non-crystalline InGaZnO₄, O atom (bonded to 2 In, 1 Ga and 1 Zn; 3.19 Å from the defect) at an O vacancy holding two H (charge 0; as two H on metals; the missing O was bonded to 1 In and 2 Ga; nearest metals Ga at 2.0 Å, Ga at 2.0 Å, In at 2.4 Å, Zn at 2.9 Å and Zn at 3.0 Å) by HSE06 on r2SCAN geometries (remark: such values missed their lab check; a learned potential made the glass) → oxygen-17 quadrupolar coupling C_Q -1.80 MHz